Calculated properties

Crystal & Space group & System & Method & Remark & Result & expt. \\
\hline
CaK2H2Br2 & #123 & - & PBE+D3(BJ) & - & ΔE_f -1.26 eV per atom & - \\
manganese cobalt germanide MnCoGe & #194 & - & r2SCAN & - & net magnetic moment μ 1.45 μB per atom & saturation moment per atom = 0.92 μB (Ni2In type, approximate) \\
strontium calcium titanium oxide SrCaTi2O6 & #121 & +3% shear deformation between [100] and [001] & vdW-DF2 & - & electron band mass 0.82 m0 & - \\
orthorhombic MgGeN2 & #33 & - & PET-OMat-S (machine-learned potential) & - & volume 12.1 Å³/atom & - \\
lithium nickel aluminum oxide Li2NiAlO4 & #12 & (001) plane strained biaxially by +1.5%, remaining dimensions unchanged & SevenNet-l3i5 (machine-learned potential) & - & strain energy per atom 3.110 meV/atom; mean in-plane stress σ_∥ (positive = tensile) 3.844 GPa & - \\
yttrium aluminum oxide YAlO3 & #74 & -2% (001) biaxial strain & LDA & - & harmonic mean of the directional hole effective masses 0.945 m0 & - \\
cobalt molybdenum germanide CoMoGe2 & #4 & - & PBEsol & - & mean density of states in a window of roughly ±0.2 eV centred on E_F 0.851 states/eV per atom & - \\
Li4CoF7 & F-43m & +1.5% biaxial strain in the (001) plane, other dimensions held & PBE & doubtful: the cells may differ in a second way, such as a distortion that only some of them made, so their differences needn't come from the stated change & mean NN distance 1.857 Å; smallest first-neighbour distance of lithium 1.798 Å; maximum distance from Li to its first-shell neighbors 1.980 Å & - \\